clean Cu(111), RuO4 adsorbed on a full inhibitor layer of 1,2,4-triazole (bound by triazole → C2H2N3* + ½ H2; 5.4 per nm²), less one molecule per cell,, simulation cell cross-section 1.48 nm²
functional: r2SCAN+rVV10
remark: the inhibitors move aside, over an unknown barrier
d(O_ads–Cu_surf), shortest: 1.96 Å
height of the precursor Ru atom above the topmost heavy atom of the undisturbed layer: -1.5 Å
sum of the Bader net atomic charges over the adsorbed molecule: -1.89 e